InGaZnO4 in the amorphous state, O atom (of a hydroxyl; neighbours Ga at 1.89 Å (which has 4 O), Ga at 1.89 Å (4 O); H at 1.005 Å; 1.0 Å from the defect) at interstitial H (charge +1; as a hydroxyl; nearest metals Ga at 2.4 Å, Zn at 2.6 Å, Ga at 2.6 Å, Ga at 3.1 Å and Zn at 3.1 Å) by r2SCAN with half a core hole (remark: such values missed their lab check; a learned potential made the glass) => O K-edge onset energy relative to that of the same atom in the defect-free cell 1.88 eV, O K-edge absorption centroid shift relative to the same atom without the defect 1.63 eV
a-In–Ga–Zn–O with cation ratio In:Ga:Zn = 1:2:1, O atom (neighbours Ga at 1.81 Å (which has 4 O), Ga at 1.92 Å (5 O), In at 2.19 Å (6 O); 1.67 Å from the defect) at an O vacancy (charge +2; the missing O was bonded to 3 Ga; nearest metals Ga at 2.0 Å, Ga at 2.1 Å, Ga at 2.2 Å, Zn at 2.7 Å and Zn at 3.1 Å) by r2SCAN with half a core hole (remark: such values missed their lab check; a learned potential made the glass) => O K-edge onset energy relative to that of the same atom in the defect-free cell 0.65 eV, O K-edge absorption centroid shift relative to the same atom without the defect -0.10 eV
non-crystalline In-Ga oxide of metal composition In:Ga = 3:1, O atom (neighbours Ga at 1.83 Å (which has 4 O), In at 2.09 Å (5 O), In at 2.15 Å (5 O); 3.02 Å from the defect) at an O vacancy (charge 0; the missing O was bonded to 3 In and 1 Ga; nearest metals Ga at 1.5 Å, In at 1.8 Å, In at 2.4 Å, In at 3.3 Å and Ga at 3.3 Å) by LAK with a full core hole on r2SCAN geometries (remark: such values missed their lab check; a learned potential made the glass) => O K-edge onset energy relative to that of the same atom in the defect-free cell -0.65 eV, O K-edge absorption centroid shift relative to the same atom without the defect 0.02 eV
a-In–Ga–Zn–O with cation ratio In:Ga:Zn = 2:1:1, O atom (of a hydroxyl; neighbours Ga at 1.87 Å (which has 4 O), Ga at 1.94 Å (6 O); H at 1.007 Å; 1.01 Å from the defect) at interstitial H (charge +1; as a hydroxyl; nearest metals Ga at 2.3 Å, In at 2.4 Å, Ga at 2.5 Å, Ga at 2.8 Å and In at 3.0 Å) by LAK with a full core hole on r2SCAN geometries (remark: such values missed their lab check; a learned potential made the glass) => O K-edge onset energy relative to that of the same atom in the defect-free cell 1.85 eV, O K-edge absorption centroid shift relative to the same atom without the defect 1.10 eV
non-crystalline In-Zn oxide of metal composition In:Zn = 1:1, O atom (of those within 4 Å) whose 1s level changes most at an O vacancy (charge 0) by r2SCAN with a full core hole (remark: such values missed their lab check; a learned potential made the glass; some sites may ionize in a larger cell; some sites aren't minima in HSE06; some sites include a lasting rearrangement of the glass) => shift in the O K-edge absorption threshold from that of the same atom with no defect, average of 15 sites -0.26 eV, defect-induced shift of the O K-edge XAS onset for the same atom (lowest of 15 sites) -0.74 eV, edge-onset shift ΔE in the O K-edge absorption spectrum versus the same atom in the defect-free host, highest of 15 sites 0.33 eV, standard deviation (1σ) of the O K-edge absorption onset shift over 15 sites 0.29 eV, average defect-induced shift in the oxygen K-edge absorption onset over the 5 sites with 2 In and 2 Zn bonded neighbours, each referenced to the same atom without the defect -0.38 eV, average defect-induced shift in the oxygen K-edge absorption onset over the 5 sites with 1 In and 3 Zn bonded neighbours, each referenced to the same atom without the defect 0.02 eV
a-In–Ga–Zn–O with cation ratio In:Ga:Zn = 1:1:2, O atom (neighbours Zn at 1.95 Å (which has 5 O), Zn at 1.96 Å (4 O), Zn at 2.07 Å (4 O), In at 2.20 Å (4 O); 3.38 Å from the defect) at an O vacancy (charge 0; the missing O was bonded to 2 In and 2 Zn; nearest metals Zn at 1.7 Å, In at 1.7 Å, In at 2.3 Å, Zn at 3.0 Å and Ga at 3.5 Å) by r2SCAN with half a core hole (remark: such values missed their lab check; a learned potential made the glass; the structure isn't a minimum in HSE06) => O K-edge onset energy relative to that of the same atom in the defect-free cell 0.03 eV, O K-edge absorption centroid shift relative to the same atom without the defect 0.05 eV